Computed values

Q: What does DFT (LDA) give for monoclinic Ag₄GeCS₆ (Cm) (remark: doubtful: it includes the strain energy of another functional's geometry)?
A: The formation energy referenced to the Cmc21 phases of Ag₂GeS₃ and Ag₂CS₃ is 72.70 meV/atom.